Computed values

PBEsol run on orthorhombic ordered Hf0.5Zr0.5WCr [Imm2, No. 44], uniaxial ε_[010] = +1.6%, ε_⊥ = 0 finished: average nearest-neighbor distance ⟨d_NN⟩ = 2.708 angstrom, min. W–1NN distance = 2.588 angstrom, distance from tungsten to the furthest atom in its first coordination sphere = 2.678 angstrom
HSE06 run on trigonal InLuN2 [P3m1, No. 156], constrained to the ScInN2 lattice finished: computed lowest direct bandgap = 2.454 eV
PBEsol0 run on ferroelectric LiTaO3 [R3c], +2.4% biaxial strain in the (0001) plane finished: computed E_g = 6.0 eV [experiment: unstrained LiTaO3 (R3c): band gap 4.8 eV]
PBEsol run on tetragonal yttrium niobate [I4_1/a, No. 88], constrained to the YVO4 lattice finished: static relative permittivity = 25
PBE run on tetragonal manganese nickel nitride [P4/mmm, No. 123], uniaxial ε_[110] = +1%, ε_⊥ = 0 finished: computed E_g = 0.0 eV
r²SCAN+rVV10 run on hexagonal MoSeTe [P-6m2, No. 187] (remark: doubtful: it includes the strain energy of another functional's geometry) finished: ΔH_f = -0.5 eV atom⁻¹
LDA run on tetragonal ordered Hg0.2Zn0.8S [I-4m2, No. 119] finished: m_e* = 0.13 m0
MACE-MPA-0 (machine-learned potential) run on WC-type vanadium carbide, -2% equibiaxial strain in (0001) finished: E(ε) − E(0) = 12.28 meV per atom, direction-averaged in-plane stress σ_ip (positive for tension) = -10.81 GPa
HSE06@PBE run on ordered Al0.625Ga0.375Te0.5Se0.5, 2D sheet, -1.6% in-plane biaxial strain finished: computed lowest direct bandgap = 1.741 eV
PBEsol run on SnGe [I-4m2], +3.6% uniaxial strain along [110], other dimensions held finished: computed E_g = 0.0 eV
PBEsol run on SiGe [R3] finished: cell parameter a = 6.775 angstrom, lattice constant c = 19.39 angstrom, theoretical density = 3.905 g/cm³, average nearest-neighbor distance ⟨d_NN⟩ = 2.389 angstrom, shortest Si–X distance (X any atom) = 2.364 angstrom
PBE run on hexagonal Co6TaW [P-6m2, No. 187], +2% equibiaxial strain in (10-10) finished: atomic volume = 12 A^3/atom
PBE run on orthorhombic ordered Mg0.75Zn0.25O [Imm2, No. 44], [100] axis strained uniaxially by -2% (remark: without LO-TO splitting) finished: ω_max(Γ) = 549 cm^-1
rSCAN run on ordered TiSiS2Te0.5Se1.5, 2D sheet finished: near-Fermi-level density of states (DOS, window half-width ≈ 0.2 eV) = 0.223 states/eV per atom
PET-OMat-S+D3(BJ) (machine-learned potential) run on trigonal AlGeHSr [P3m1, No. 156] finished: ΔH_f = -0.5 eV atom⁻¹
PBEsol run on monoclinic ordered Ga0.125Al0.875As [C2/m, No. 12], uniaxial ε_[100] = -2.25%, ε_⊥ = 0 finished: average nearest-neighbor distance ⟨d_NN⟩ = 2.603 angstrom, min. Al–1NN distance = 2.593 angstrom, distance from aluminum to the furthest atom in its first coordination sphere = 2.928 angstrom
rev-vdW-DF2 run on MoWTe4 [P-3m1] finished: atomic volume = 25 A^3/atom
PET-OMat-S (machine-learned potential) run on hexagonal Ag9InSn2 [P-6m2, No. 187], +1.2% equibiaxial strain in (11-20) finished: E(ε) − E(0) = 1.321 meV per atom, direction-averaged in-plane stress σ_ip (positive for tension) = 0.939 GPa
PET-OMat-S (machine-learned potential) run on orthorhombic CoNiO4Zn [Imma, No. 74] finished: wavenumber of the lowest-lying optical phonon at the Brillouin zone centre (negative if imaginary) = -128.2 cm^-1
PBEsol run on Li2PbPSb [P4mm], on the lattice of Li2PbPAs finished: average nearest-neighbor distance ⟨d_NN⟩ = 2.605 angstrom, average Sb-site bond length (5 nearest neighbors) = 2.733 angstrom
GFN1-xTB (tight binding) run on 2H-WS2 [P63/mmc] finished: wavenumber of the lowest-lying optical phonon at the Brillouin zone centre (negative if imaginary) = 23.56 cm^-1
r2SCAN run on orthorhombic ordered Ta0.25Nb0.75W [Cmmm, No. 65] finished: theoretical density = 14.72 g/cm³, average nearest-neighbor distance ⟨d_NN⟩ = 2.751 angstrom, cell parameter a = 3.218 angstrom, lattice parameter b = 4.571 angstrom, lattice constant c = 18.32 angstrom, average Nb-site bond length (8 nearest neighbors) = 2.813 angstrom
PW91 run on orthorhombic ordered Sn0.5Si0.5O2 [Cmmm, No. 65] finished: atomic volume = 10 A^3/atom
HSE06@PBE run on monoclinic Al2LuO6Y [P2_1/c, No. 14] finished: computed E_g = 4.7 eV
PET-OMat-S (machine-learned potential) run on monoclinic HfNi2PtSi4 [Pm, No. 6] finished: bulk modulus B_0 = 150 GPa
PBE run on Ge2OF5 [C2/m] (remark: doubtful: it includes the strain energy of another functional's geometry) finished: ΔH_f = -2.1 eV atom⁻¹
GW (G₀W₀@PBEsol) run on orthorhombic BiNaO6Zr2 [Amm2, No. 38] finished: computed E_g = 4.7 eV
PBEsol run on cubic ordered Mg0.5Cd0.5Ga2O4 [F-43m, No. 216], [110] axis strained uniaxially by +1% (remark: doubtful) finished: directionally averaged hole effective mass (harmonic mean) = 1.032 m0
LDA run on L12 TiPt3 [Pm-3m], on the lattice of VPt3 finished: near-Fermi-level density of states (DOS, window half-width ≈ 0.2 eV) = 0.431 states/eV per atom, mean Fermi velocity ⟨v_F⟩ = 2.667 10⁵ m/s, Voigt–Reuss–Hill shear modulus = 142.4 GPa, Young's modulus (Voigt–Reuss–Hill average) = 371.8 GPa, stiffness matrix element C11 = 453.2 GPa, stiffness matrix element C12 = 252.0 GPa
EAM (force field) run on cubic Co2Zr [Fd-3m, No. 227] finished: bulk modulus B_0 = 162 GPa [experiment: bulk modulus 153 GPa]
PBEsol run on trigonal ordered Ga0.5Al0.5Bi [P3m1, No. 156], +1% equibiaxial strain in (0001) finished: cell parameter a = 4.515 angstrom, lattice constant c = 7.320 angstrom, theoretical density = 6.613 g/cm³, average nearest-neighbor distance ⟨d_NN⟩ = 2.754 angstrom, min. Bi–1NN distance = 2.750 angstrom, distance from bismuth to the furthest atom in its first coordination sphere = 2.768 angstrom
PET-OMAD-S (machine-learned potential) run on beta-divanadium nitride, uniaxial ε_[11-20] = +1%, ε_⊥ = 0 finished: E(ε) − E(0) = 1.302 meV per atom, σ (uniaxial, tension positive) = 4.141 GPa